The reaction Ru(EtCp)(NC4H4) → Ru(EtCp)* + NC4H4* (Ru(EtCp)(NC4H4) = (ethylcyclopentadienyl)(pyrrolyl)ruthenium) at a full inhibitor layer of bis(dimethylamino)dimethylsilane (bound by SiMe2(NMe2)2 → SiC6H17N2* + ½ H2; 1.9 per nm²), less one molecule per cell, on bare Ru(0001) surface (1.57 nm² cell, gas at 10 Pa) was studied in transition-state theory on r2SCAN+rVV10 (remark: not checked against measurements; an unconfirmed saddle; with estimated vibrations), where its Arrhenius activation energy of the reaction from the adsorbed state at 250 °C equals 1.38 eV, its log10(A / s⁻¹) for the reaction from the adsorbed state at 250 °C equals 13.1, its log10[k(250 °C)/s⁻¹] for the adsorbed precursor state reacting equals -0.2, its log10 of the back-reaction rate constant in s⁻¹ at 250 °C equals -10.2 and its log10 of the reaction probability at 250 °C equals -3.0.